CsKLu2O4 (P2/m) by r2SCAN+rVV10 => theoretical density 7.44 g/cc, atomisation energy per atom 5.77 eV/atom
SrY2Se4 (C2/m, monoclinic) by HSEsol => calculated band gap 2.47 eV
NaNi3F12 (P-1, triclinic) by r2SCAN+U => theoretical density 3.85 g/cc
Zn2GaPN4 (I-4, tetragonal) by DFT-r2SCAN => theoretical density 5.63 g/cc, atomisation energy per atom 4.14 eV/atom